Crystal & Space group & Case & Functional & Remark & Result \\
\hline
hydroxylated monoclinic ZrO$_{2}$(001) with 7.5 bridging OH per nm² & - & etch step *Zr + *OH + HF(g) + H2O(g) → *Zr-F + H2O(g) + H2O(g) (HF turning OH into H2O, with H2O as the proton's relay), 1.07 nm² cell & r²SCAN+rVV10 & - & slab valence band maximum (VBM) including surface states, relative to vacuum, before reaction -7.10 eV; E$_{LUMO}$ − E$_{vac}$ of the slab before reaction -2.71 eV; μ$_{⊥}$(TS) − μ$_{⊥}$(initial surface) per cell, positive toward the vacuum 0.10 e Å \\
CH$_{3}$-precovered (7.8 nm⁻²), Si-terminated NbSi$_{2}$(10-12) with adsorbed SiH$_{2}$Cl$_{2}$ & - & 1.53 nm² cell & rev-vdW-DF2 & this method missed its lab check on clean surfaces; the surface itself rearranges; it may split as it lands; may include a further rebuilding of the surface & E$_{ads}$ (negative if bound) -0.30 eV \\
Si–Si bond-breaking reaction of NH$_{4}$⁺/F⁻ with Si(SiH$_{3}$)$_{2}$F-SiH$_{3}$, a cluster model for silicon, in water & - & 3 further explicit waters, etchant at 1 mol/L, its parts already together, associative path & ωB97M-V/SMD//B3LYP-D4 & this method missed its lab check; no saddle was found, so a constrained structure stands in for it & E$_{el}$(TS2, Si–Si breaking) − E$_{el}$(separated reactants) 16.5 kJ/mol \\
CoCl$_{2}$* ⟶ CoCl* + Cl* on a 9.0 nm⁻² Cl-precovered, Si-terminated CoSi$_{2}$(111) surface & - & 1.12 nm² cell & harmonic transition-state theory on rev-vdW-DF2 & this method missed its lab check on clean surfaces' barriers; the saddle has no imaginary mode on a rigid slab; the surface itself rearranges; the layer rearranges into a higher form than its reference, and a lower one may exist; may include a further rebuilding of the surface; any barrier to entering the layer is left out; the saddle is mainly another motion than the bond's breaking & log10 of the reactive sticking coefficient at 300 °C, neglecting site blocking by the layer -2.8 \\
CH$_{3}$OH on CO-precovered Ru(0001) (9.8 CO/nm²) & - & 1.02 nm² cell & RPBE//rev-vdW-DF2 & the same calculation in rev-vdW-DF2 missed its lab check on clean surfaces & E$_{ads}$ (negative if bound) 0.08 eV; adsorption energy penalty vs. the clean surface (positive = weaker binding) 0.20 eV \\
Si & - & antimony–vacancy complex (Sb$_\text{Si}$–V$_\text{Si}$), in its lowest form at each charge & DD-r²SCAN & the spin is unsure & lowest of the three principal elastic dipole components, charge +1, Fermi level pinned to the VBM (positive = lattice dilation) -11.7 eV; second-largest principal value of the elastic dipole tensor P$_{ij}$ at q = +1 with the Fermi level at the valence band edge (positive sign for expansion) -4.1 eV; elastic dipole tensor, max. principal value (q = +1, E$_{F}$ at VBM, > 0 for expansion) 6.9 eV \\
amorphous SiO$_{2}$ surface carrying 4.1 × 10¹⁴ OH/cm² & - & band of the symmetric Si-C stretch of CH3 bonded to Si (mixed with the symmetric Si-O stretch of O bonded to two Si; motion of the slab's own bonds; one mode per cell) at the reacting site after the step O-H* + SiMe3(OEt) → O-SiMe3* + EtOH, 1.5 nm² cell & PBEsol & not checked against measurements; one small patch, and a learned potential made the glass; the product may have lower forms; less sure, as it couples to atoms that were held; rough, from few k-points & IR intensity per cell summed over both in-plane directions 11 km/mol \\
an extra Zn atom in amorphous Si2N2O & - & charge 0, mean over cells & r2SCAN & not checked against measurements; a learned potential made the glass; the guest binds to a flaw of the glass in some cells; the glass settles at the lowest site, which raises the barrier & migration barrier over 10 Å from the lowest-energy site 2.95 eV \\
indium phosphide (InP) & - & phosphorus-site gallium, charge +4, atom: Ga with 3 P at 2.70 Å and 6 In at 3.07 to 3.41 Å, part of the defect & r2SCAN & - & Ga Bader charge q (ground state) 0.33 e \\
bare AlN(10-10) & - & surface Al atom (bonded to 4 N, and to Ga of the adsorbate; 1.0 Å below the adsorbate-free surface's top heavy atom) beside reacted GaEt3 (split into C4H10Ga (on Al and N) and C2H5 (on Al)), coverage 1.08 per nm² & PBEsol ΔSCF on r²SCAN+rVV10 geometries & its lab check passed, but had no case like this; other products may be lower & XPS chemical shift of Al 2p3/2 from the substrate component 0.20 eV \\
Pca2₁ HfO$_{2}$ with 6.25% Sn on the cation sites & - & (001) film at 0% biaxial strain, one quasi-random Hf30Sn2O64 cell, lowest unconstrained path found for polarization reversal in 32 formula units & PBEsol & not checked against measurements & barrier height for polarization switching 36.5 meV per formula unit \\
monoclinic HfO$_{2}$(-111) ALD starting surface with 2.3 terminal hydroxyls and 2.3 bridging hydroxyls (OH) per nm² & - & reaction O-H* + RuCp2 → O-Ru(C5H5)* + CpH (first ligand exchange), 1.31 nm² cell & HSE06-D3(BJ)//r²SCAN+rVV10 & r2SCAN+rVV10 missed its lab check on barriers; the path ends above the lowest product, and the step's own rise may be far lower; the reference surface relaxed to a lower form & effective energy barrier including the desorption step (largest climb from any state to any later state) 3.10 eV \\
amorphous Ga-Zn oxide (Ga:Zn = 2:1) & - & O atom (bonded to 2 Ga and 1 Zn at 1.83 to 1.90 Å), defect-free, quenched sample 4 & r²SCAN with semicore states & such values missed their lab check; a learned potential made the glass & C_Q (e²qQ/h) of ¹⁷O 4.88 MHz \\
sapphire (Al$_{2}$O$_{3}$) & - & zirconium–zirconium complex (Zr$_\text{Al}$–Zr$_\text{Al}$), charge +1, spin 1/2, about D3 symmetry, nucleus: Zr with 6 O at 2.02 to 2.16 Å, part of the defect and with the most spin, mean of 2 alike & DD-PBE0 on HSE06 geometries & hardly checked against measurements for such a metal; the orbital term is left out, and may be large; the isotropic part lacks core polarization & ⁹¹Zr dipolar hyperfine term T (A∥ = a$_{iso}$ + 2T) -8.22 MHz \\
amorphous multicomponent oxide with In, Ga and Zn cations in a mole ratio of 2:1:3 & - & O atom (neighbours Zn at 2.01 Å (which has 4 O), In at 2.13 Å (5 O), In at 2.16 Å (5 O), In at 2.23 Å (5 O); 2.6 Å from the defect) at an O vacancy holding two H (charge 0; as two H on metals; the missing O was bonded to 3 In and 1 Zn; nearest metals In at 2.0 Å, In at 2.1 Å, Zn at 2.5 Å, In at 2.6 Å and Zn at 3.2 Å) & HSE06 ΔSCF on r²SCAN geometries & not checked against measurements; a learned potential made the glass & O 1s core-level binding energy shift relative to the O average in the defect-free film 0.10 eV \\
SiO$_{2}$/Si(110) & - & O atom (bonded to 1 B at 1.35 Å and 1 Si at 1.60 Å with an angle of 151°; bonded to the added B; 4.2 Å into the amorphous SiO2 from the interface) at a Si dangling bond (backed by three O) with B in place of the Si (charge 0; 4.1 Å into the amorphous SiO2 from the interface) in a stack & HSE06 & one small model of the interface & IAO atomic charge of oxygen in the electronic ground state -0.71 e \\
amorphous multicomponent oxide with In, Ga and Zn cations in a mole ratio of 5:1:6 & - & O atom (bonded to 1 Ga and 2 Zn; 3.34 Å from the defect) at an O vacancy (charge 0; the missing O was bonded to 4 Zn; nearest metals Zn at 1.5 Å, Zn at 1.6 Å, Zn at 1.7 Å, Zn at 2.9 Å and Zn at 3.2 Å) & r2SCAN & not checked against measurements; a learned potential made the glass; with the core hole its sign may differ & initial-state O 1s core-level shift (CLS) from the mean O binding energy in the defect-free film -0.05 eV; initial-state chemical shift of the O 1s XPS binding energy from the same atom's defect-free value -0.06 eV \\
amorphous multicomponent oxide with In, Ga and Zn cations in a mole ratio of 3:2:1 & - & O atom (bonded to 2 In and 2 Ga; to 1 In and 2 Ga without the defect; 2.55 Å from the defect) at an O vacancy (charge 0; the missing O was bonded to 2 In and 2 Ga; nearest metals Ga at 1.7 Å, Ga at 1.8 Å, In at 2.0 Å, In at 2.4 Å and In at 3.5 Å) & HSE06 on r²SCAN geometries & such values missed their lab check; a learned potential made the glass; includes a lasting rearrangement of the glass & C_Q (e²qQ/h) of ¹⁷O -3.60 MHz \\
gaseous NiO(OH) & - & name: hydroxooxonickel & binary-encounter-Bethe (BEB) theory on G0W0 levels//ωB97X-D3(BJ) & not checked against measurements & total ionization cross section at an incident electron energy of 12 eV 0.0831 Å²; total ionization cross section at an incident electron energy of 15 eV 0.747 Å²; total ionization cross section at an incident electron energy of 20 eV 2.06 Å²; total ionization cross section at an incident electron energy of 30 eV 3.96 Å²; total ionization cross section at an incident electron energy of 50 eV 5.96 Å²; total ionization cross section at an incident electron energy of 70 eV 6.75 Å² \\
gaseous Re(OOH)Cl4 & - & - & PW6B95-D3(BJ)//ωB97X-D3(BJ) & the singlet is spin-contaminated, so the true gap may be twice this; strong spin-orbit coupling is left out & singlet–triplet gap (E$_{S}$ − E$_{T}$) 27.9 kJ/mol \\
oxygen vacancy in amorphous mixed In–Zn oxide, metal ratio In:Zn = 1:3 & - & 153-atom sample no. 2 & r²SCAN + transition-state theory & a learned potential made the glass; not checked against measurements & common logarithm of the pre-exponential diffusion constant D₀ in cm² s⁻¹, charge state +2, 100 to 400 °C -0.1 \\
(111) face of bare aluminum & - & ordered monolayer of the carboxylic acid C7HF5O2 (R-COOH → RCOO* + ½ H2, R = pentafluorophenyl), 3.63 molecules per nm², 2 per cell & rev-vdW-DF2 & this kind of calculation missed its lab check; such tilts were far too large & average inclination of the tails to the substrate normal 6.5 ° \\
β-ZrF$_{4}$(100) slab & - & ligand transfer F* + SiBr4 → Br* + SiFBr3, which hands Br to a top Zr atom (originally bonded to 6 F), 1.54 nm² cell & r²SCAN+rVV10 & not checked against measurements & binding energy of the reactant on the surface before reaction (negative if bound) -0.58 eV; reaction energy with products still adsorbed, relative to the separated reactants -0.72 eV; reaction energy ΔE = E(separated products) − E(separated reactants), lowest-energy surface structure found -0.31 eV \\
reaction AlH(Me-amd)* → AlH* + Me-amd* on Al-terminated Ni2Al3(10-11) & - & Me-amd: N,N'-dimethylacetamidinate & optB88-vdW//rev-vdW-DF2 & the same calculation in rev-vdW-DF2 missed its lab check & barrier height from the adsorbed reactant to the transition state 0.78 eV \\
hafnium zirconium oxide (HfZrO$_{4}$) & #65 & argon interstitial & r2SCAN & the guest may have taken a host atom's site & Bader charge of the Ar atom in charge state +2 -0.02 e \\
short-circuited Rh/o-Hf$_{0.5}$Zr$_{0.5}$O$_{2}$/Rh heterostructure (polar Pca2_1 phase, all layers (111)-oriented) & - & 6 cation planes thick, ordered alloy, fcc Rh strained to fit the film, abrupt single-domain model, polarization counted from cubic fluorite, with 1/2 O removed and 1/2 N added for each outermost cation at its top interface, polarized away from the top interface & TASK on r²SCAN+rVV10 geometries & not checked against measurements & change in electron barrier height at the top interface relative to the stoichiometric interface -0.23 eV \\
a regular Si-Si bond near the interface of SiO2 on Si0.75Ge0.25(001) strained to Si & - & 1.5 Å into the Si0.75Ge0.25 from interface 1, at a site bonded to 1 O + 3 Si, Fermi level at the VBM of Si0.75Ge0.25 & r2SCAN & one site in one model; not checked against measurements & charge-state +2 formation energy measured from the as-built neutral site 2.09 eV; charge-state 0 formation energy measured from the as-built neutral site 0.00 eV \\
aqueous oxidation of the Ge-Ge bond of GeH3-GeH3 (a cluster model of germanium) by H2O2 with HCl & - & 3 further explicit waters, etchant at 1 mol/L, its parts already together, one-step oxidation & PBE0-D3(BJ)/SMD//B3LYP-D4 & this method missed its lab check; the change with temperature is unreliable; ωB97M-V's barriers for Ge and SiGe are far above those from measured etch rates & common logarithm of the transition-state theory (TST) rate per bond per second with 1 molar pre-associated etchant at 80 °C -8.4 \\
gaseous Ni(allyl)(hfac) & - & name: (allyl)(hexafluoroacetylacetonato)nickel & ωB97M-V//ωB97X-D3(BJ) & - & Ni 3d component of the MO emptied upon vertical ionization 90 %; Ni 4s component of the MO emptied upon vertical ionization 6 %; root-mean-square orbital radius r$_{rms}$ of the electron removed by vertical ionization 0.9 Å \\
pristine monoclinic WO$_{3}$(001) slab after swapping 2.8 O atoms per nm² for 2 Cl atoms each & - & reaction O(surface) + 2 HCl(g) → 2 Cl(surface) + H2O(g), 1.08 nm² cell & r²SCAN+rVV10 & not checked against measurements & average reaction energy from zero to this coverage -0.64 eV; mean energy of reaction for raising the coverage from 1.8 per nm² to this value -0.65 eV \\
OH on PF$_{3}$-precovered Mo(110) (3.6 PF$_{3}$/nm²) & - & 1.12 nm² cell & rev-vdW-DF2 & - & shortest O–Mo bond length between adsorbate and surface 2.11 Å; d_O–H of the adsorbed species 0.98 Å \\
Si vacancy near the SiO$_{2}$/4H-SiC interface on the polar faces (model 4) & - & 1.3 Å into the 4H-SiC from interface 2, the C face, (000-1), of 4H-SiC against SiO2, at a site bonded to 4 C & HSE06 & one site in one model; one charge is only metastable; this method missed its lab check; includes rebonding & ε$_{vert}$(-4 → -3) − E$_{VBM}$ of 4H-SiC 3.55 eV; E(q = -3, geometry of q = -4) − E(q = -3, relaxed geometry) 0.92 eV; mass-weighted displacement ΔQ between charge states -3 and -4 4.4 amu^½ Å \\